1. Mg3CdO4 (Cmmm): HSE06+BSE refractive index n at 589 nm with electron-hole interaction 1.940
2. MgAlInSiO6 (No. 146): HSE06+BSE refractive index n at 589 nm with electron-hole interaction 1.868
3. YBiO3 (P-3m1): HSE06+BSE refractive index n at 589 nm with electron-hole interaction 2.552
4. H4Hg2N2BrCl (No. 25), +1.2% biaxial strain in the (001) plane: HSE06+BSE refractive index n at 589 nm with electron-hole interaction 2.134